First-principles data

When Zn/Si co-substituted wurtzite Al₀.₆₇Sc₀.₃₃N with cation-site fractions of 2.08% Zn and 2.08% Si (fully relaxed, single Al₃₀Sc₁₆SiZnN₄₈ SQS) is calculated with r2SCAN+rVV10, the average bond length of Sc is 2.072 Å. We ran r2SCAN+rVV10 on perovskite-phase CaTiO₃ with Bi occupying 4 of the Ca sites and Sc occupying 4 of the Ti sites in 8 formula units (single SQS, unstressed, space group Cc (No. 9)) (remark: not checked against measurements) and found that its average Sc bond length is 2.084 Å, its minimum Sc bond distance d_min is 2.018 Å, its Sc effective coordination number is 5.8, its Δr_max(Sc) from the ideal site is 0.24 Å and its Δr_max(O) from the ideal site is 0.70 Å.